Q: What does r²SCAN give for Pb15BeZr16O48 [Imm2]?
A: The density is 7.69 g/cm^3, the E_compound − E_competing phases is 76 meV per atom and the cohesive energy Ec is 6.13 eV atom⁻¹.

Task: estimate the r²SCAN result for Ac₅Pd₂O₁₂ [C2/m, No. 12].
Answer: density 8.07 g/cm^3, E_compound − E_competing phases 12 meV per atom, cohesive energy Ec 5.73 eV atom⁻¹ and electronic density of states at the Fermi level N(EF) 0.39 per eV per atom

Task: estimate the r2SCAN+rVV10 result for Al₂SbP [I4̄2d, No. 122].
Answer: density 3.52 g/cm^3, E_compound − E_competing phases 36 meV per atom and cohesive energy Ec 3.90 eV atom⁻¹

Task: estimate the vdW-DF3-opt2 result for InSb₂Te₄ [R3̄m, No. 166].
Answer: density 6.51 g/cm^3, E_compound − E_competing phases 14 meV per atom and electronic density of states at the Fermi level N(EF) 0.56 per eV per atom

Task: estimate the r2SCANh result for TaCd8GaSn4Ge2P16 [I-4] (no spin).
Answer: density 4.88 g/cm^3

Task: estimate the r2SCAN+rVV10 result for FeGe3S8F48 [C2/m].
Answer: density 2.88 g/cm^3, E_compound − E_competing phases 36 meV per atom and cohesive energy Ec 3.46 eV atom⁻¹

Q: What does r2SCAN+rVV10 give for NaTi4Te8 [R-3m]?
A: The density is 5.35 g/cm^3, the E_compound − E_competing phases is 17 meV per atom, the cohesive energy Ec is 4.00 eV atom⁻¹ and the electronic density of states at the Fermi level N(EF) is 0.44 per eV per atom.

Q: What does r²SCAN give for Ti₂TaGe₂ [P4/mbm, No. 127]?
A: The density is 8.75 g/cm^3, the E_compound − E_competing phases is -1 meV per atom, the cohesive energy Ec is 5.66 eV atom⁻¹ and the electronic density of states at the Fermi level N(EF) is 0.43 per eV per atom.

Task: estimate the r²SCAN result for Cu15Si4-type Li₁₅Ge₄.
Answer: density 2.15 g/cm^3, E_compound − E_competing phases -11 meV per atom, cohesive energy Ec 2.42 eV atom⁻¹ and electronic density of states at the Fermi level N(EF) 0.33 per eV per atom

Q: What does r²SCAN give for weberite-type Gd₃NbO₇ [Cmcm, No. 63]?
A: The density is 7.48 g/cm^3, the E_compound − E_competing phases is -5 meV per atom and the cohesive energy Ec is 7.03 eV atom⁻¹.

Q: What does r²SCAN give for Ni₄ZnGa₃ [R3, No. 146]?
A: The density is 8.69 g/cm^3, the E_compound − E_competing phases is 48 meV per atom, the cohesive energy Ec is 3.90 eV atom⁻¹ and the electronic density of states at the Fermi level N(EF) is 0.58 per eV per atom.

Q: What does r2SCAN+rVV10 give for ZnBeO₂ [I4̄2d, No. 122]?
A: The density is 4.96 g/cm^3, the E_compound − E_competing phases is 38 meV per atom and the cohesive energy Ec is 5.12 eV atom⁻¹.

Task: estimate the r²SCAN result for AgMgGaTe₃ [I4̄2d, No. 122].
Answer: density 5.11 g/cm^3, E_compound − E_competing phases 15 meV per atom and cohesive energy Ec 2.94 eV atom⁻¹

Task: estimate the r²SCAN result for Fe₂Co₅Si [Pbam, No. 55].
Answer: density 8.21 g/cm^3, E_compound − E_competing phases 91 meV per atom, cohesive energy Ec 4.88 eV atom⁻¹ and electronic density of states at the Fermi level N(EF) 0.53 per eV per atom

Task: estimate the r²SCAN result for ThRhIn [P-62m].
Answer: density 11.02 g/cm^3, E_compound − E_competing phases -41 meV per atom, cohesive energy Ec 5.45 eV atom⁻¹ and electronic density of states at the Fermi level N(EF) 0.69 per eV per atom

Q: What does r²SCAN give for Ba₃Y₄O₉ [R32, No. 155]?
A: The density is 5.55 g/cm^3, the E_compound − E_competing phases is 24 meV per atom and the cohesive energy Ec is 6.47 eV atom⁻¹.

Task: estimate the r²SCAN result for ZnIn2SnO6 [R3].
Answer: density 7.02 g/cm^3, E_compound − E_competing phases 40 meV per atom and cohesive energy Ec 4.43 eV atom⁻¹

Task: estimate the r²SCAN result for Ba2YMoO6 [Fm-3m].
Answer: density 6.23 g/cm^3, E_compound − E_competing phases -19 meV per atom, cohesive energy Ec 6.16 eV atom⁻¹ and electronic density of states at the Fermi level N(EF) 0.29 per eV per atom

Task: estimate the r²SCAN result for Lu₁₆Zr₁₅SiO₅₆ [Cm, No. 8].
Answer: density 6.19 g/cm^3, E_compound − E_competing phases 131 meV per atom and cohesive energy Ec 7.28 eV atom⁻¹

Q: What does r2SCAN+rVV10 give for NiSbS₃ [C2/m, No. 12]?
A: The density is 4.60 g/cm^3, the E_compound − E_competing phases is 239 meV per atom and the cohesive energy Ec is 3.55 eV atom⁻¹.

Task: estimate the r²SCAN result for SrYAgS₃ [C2/m, No. 12].
Answer: density 4.52 g/cm^3, E_compound − E_competing phases 4 meV per atom and cohesive energy Ec 4.82 eV atom⁻¹

Task: estimate the GGA-PBEsol result for V₅Ga₂C₃ [R3̄m, No. 166].
Answer: density 6.49 g/cm^3, E_compound − E_competing phases 0 meV per atom and electronic density of states at the Fermi level N(EF) 0.50 per eV per atom

Task: estimate the r2SCANh result for Zn15RhO16 [Cm].
Answer: density 5.83 g/cm^3 and E_compound − E_competing phases 63 meV per atom

Task: estimate the r²SCAN result for TiRh₅ [Cmmm, No. 65].
Answer: density 11.20 g/cm^3, E_compound − E_competing phases 23 meV per atom, cohesive energy Ec 5.75 eV atom⁻¹ and electronic density of states at the Fermi level N(EF) 1.05 per eV per atom

Task: estimate the r2SCAN+rVV10 result for table salt.
Answer: density 2.25 g/cm^3, E_compound − E_competing phases -508 meV per atom and cohesive energy Ec 3.37 eV atom⁻¹
Measurements on it find a density of 2.17 g/cm³ (halite, 298 K) and a cohesive energy of 640 kJ/mol (enthalpy of atomization).

Q: What does r2SCAN+rVV10 give for ReGa₃ [P4₂/mnm, No. 136]?
A: The density is 9.00 g/cm^3, the E_compound − E_competing phases is 45 meV per atom, the cohesive energy Ec is 4.35 eV atom⁻¹ and the electronic density of states at the Fermi level N(EF) is 0.52 per eV per atom.

Q: What does r2SCAN+rVV10 give for ZnSiSb₂ [I4̄2d, No. 122]?
A: The density is 5.15 g/cm^3, the E_compound − E_competing phases is 42 meV per atom and the cohesive energy Ec is 3.01 eV atom⁻¹.

Q: What does r2SCAN+U give for Fe₁₃Ti₇O₃₀ [P1, No. 1]?
A: The density is 4.88 g/cm^3 and the E_compound − E_competing phases is 10 meV per atom.

Task: estimate the r²SCAN result for orthorhombic platinum monosilicide [Pnma, No. 62].
Answer: density 12.29 g/cm^3, E_compound − E_competing phases -32 meV per atom, cohesive energy Ec 5.86 eV atom⁻¹ and electronic density of states at the Fermi level N(EF) 0.22 per eV per atom
Experiment gives it a density of 12.394 g/cm³ (MnP type, X-ray density).

Task: estimate the r2SCANh result for MnGe₂₃O₄₈ [C2, No. 5].
Answer: density 4.23 g/cm^3 and E_compound − E_competing phases 80 meV per atom

Q: What does r2SCAN+rVV10 give for Y₅Al₂Bi [I4/mcm, No. 140]?
A: The density is 5.37 g/cm^3, the E_compound − E_competing phases is 3 meV per atom, the cohesive energy Ec is 4.53 eV atom⁻¹ and the electronic density of states at the Fermi level N(EF) is 0.73 per eV per atom.

Task: estimate the r²SCAN result for Ba2Cu2Cd2S5 [C2/m].
Answer: density 5.27 g/cm^3, E_compound − E_competing phases 78 meV per atom and cohesive energy Ec 3.79 eV atom⁻¹